DFT results

compound & space group & case & method & remark & result \\
\hline
FeAl2B6 & R-3m & Ge substituting for Al, 12.5% Ge & LDA & - & density of states within about 0.4 eV of the Fermi level 0.257 states/eV per atom; spin polarisation near the Fermi level 19.25 %; net spin moment of the cell 6.866 μB; largest spin moment on one atom 1.585 μB \\
Si2CGe & R3m & boron substituting for carbon, 1 in 7 & PBEsol & doubtful & density of states within about 0.4 eV of the Fermi level 0.205 states/eV per atom \\
Ga3AlN3As & P3m1 & carbon substituting for nitrogen (site 1 of 6), 16.7% C & LDA & - & density of states within about 0.4 eV of the Fermi level 0.126 states/eV per atom \\
SnGeSe4 & C2/m & - & LDA & doubtful & density of states within about 0.4 eV of the Fermi level 0.255 states/eV per atom \\
HfRh3 & Pm-3m & - & r2SCAN & - & density of states within about 0.4 eV of the Fermi level 0.847 states/eV per atom \\
SnGe10Si & Pm & neutral Ge interstitial, 24-atom cell & GFN1-xTB (tight binding) & - & density of states within about 0.4 eV of the Fermi level 0.169 states/eV per atom \\
Si8C7Ge & Pm & nitrogen substituting for carbon (site 1 of 7), 7.14% N & PBEsol & doubtful: the cells may differ in a second way, such as a distortion that only some of them made, so their differences needn't come from the stated change & density of states within about 0.4 eV of the Fermi level 0.124 states/eV per atom \\
HfZrTiN3 & P3m1 & - & LDA & - & density of states within about 0.4 eV of the Fermi level 0.338 states/eV per atom \\
W7Ta & P-4m2 & - & PBE & - & density of states within about 0.4 eV of the Fermi level 0.483 states/eV per atom \\
Si3C2Ge & P21 & phosphorus substituting for germanium, 1 in 4 & LDA & - & density of states within about 0.4 eV of the Fermi level 0.174 states/eV per atom \\
B2 YZn & Pm-3m & - & SCAN & - & density of states within about 0.4 eV of the Fermi level 0.794 states/eV per atom \\
SrCaHfRuO6 & I-4 & - & PBE & - & density of states within about 0.4 eV of the Fermi level 0.287 states/eV per atom; spin polarisation near the Fermi level -75.98 %; largest spin moment on one atom 1.243 μB \\
Mg3Ni19PtB6 & Imm2 & - & r2SCAN & doubtful & density of states within about 0.4 eV of the Fermi level 0.689 states/eV per atom \\
δ3-molybdenum mononitride & - & - & PBEsol & - & density of states within about 0.4 eV of the Fermi level 0.400 states/eV per atom \\
WMo7N8 & Pmm2 & neutral Mo vacancy (site 5 of 5), 32-atom cell & r2SCAN+rVV10 & - & density of states within about 0.4 eV of the Fermi level 0.367 states/eV per atom \\
Ti4CdAlC2 & P-6m2 & zinc substituting for aluminum, 1 in 4 & PBE & - & density of states within about 0.4 eV of the Fermi level 0.592 states/eV per atom \\